1. CaMgVI<sub>6</sub> (space group P312), (0001) biaxial strain, ε = +2%: LDA maximum spin magnetic moment on a single atom 2.490 μ_B